Simulation summary

## Si(111):Cl, one Cl on each top Si atom, after substituting F for 5.2 Cl per nm², 1.15 nm² surface cell
r²SCAN+rVV10 results
remark: from a provisional projection
mean F-Si ICOHP for added F bonded to 1 Si: -8.12 eV
average F–Si ICOBI of added F atoms coordinated to 1 Si: 0.67

## initially bare β-Si3N4(10-10), after adsorbing 4.5 HF per nm², 1.32 nm² cell
r²SCAN+rVV10 results
remark: a rebuilt layer, which a real surface needn't reach; from a provisional projection
mean F-Si ICOHP for added F bonded to 1 Si: -8.79 eV
average F–Si ICOBI of added F atoms coordinated to 1 Si: 0.65